- Zr6C3O2N [C2/m, No. 12]: r²SCAN reflectance trough wavelength 410 nm, R at the reflectance dip 19 %
- Ag8Te2S [C2/m, No. 12]: r²SCAN reflectance trough wavelength 630 nm, R at the reflectance dip 33 %